When InSiTe3 (P-31m) is calculated with vdW-DF-cx, the cell volume per atom is 31 A^3/atom.

We ran BEEF-vdW on ordered Mg0.5Cd0.5Se (I-42d) and found that its cell volume per atom is 29 A^3/atom.

We ran DFT (r2SCAN) on Gd3Sc3TeO12 (R3) and found that its cell volume per atom is 13 A^3/atom.

We ran hybrid DFT (HSE06) on Y5SbBi4 (Immm) and found that its cell volume per atom is 31 A^3/atom.

We ran SevenNet-0 (machine-learned potential) on KLuTe2 (R-3m) and found that its cell volume per atom is 35 A^3/atom.

We ran DFT (r2SCAN) on AgZnSbO4 (I-4) and found that its cell volume per atom is 17 A^3/atom.

We ran MACE-MPA-0 (machine-learned potential) on Sr2AuAs (R3m) and found that its cell volume per atom is 33 A^3/atom.

When InGaAlN3 (P3m1) is calculated with DFT (r2SCAN), the cell volume per atom is 12 A^3/atom.

When ZnSbSe (Pmn21) is calculated with rev-vdW-DF2, the cell volume per atom is 23 A^3/atom.

When wurtzite BeTe (P63mc) is calculated with hybrid DFT (HSE06), the cell volume per atom is 22 A^3/atom.

We ran DFT (r2SCAN) on IrIn2 (I4/mcm) and found that its cell volume per atom is 20 A^3/atom.

We ran DFT-LDA on Ga2AlNSb2 (P3m1) and found that its cell volume per atom is 22 A^3/atom.